Computed values

We ran rVV10 on monoclinic ordered InSe0.75S0.25 (Pm) and found that its energy of formation is -0.51 eV/atom.

We ran DFT-PBEsol on Cu substituting for Ni (site 1 of 3) in monoclinic Fe3Co4Ni5 (P2/m) (1 in every 10 substituted) and found that its substitution energy is 0.41 eV.

When monoclinic ordered CrGaSe1.5S1.5 (Cm) is calculated with DFT-HSE06, the calculated band gap is 1.45 eV.

We ran DFT-r2SCAN on the (001) surface plane of tetragonal IrIn2O6 (P4_2/mnm) (14.7 Å thin film) and found that its surface energy is 1.68 J/m2.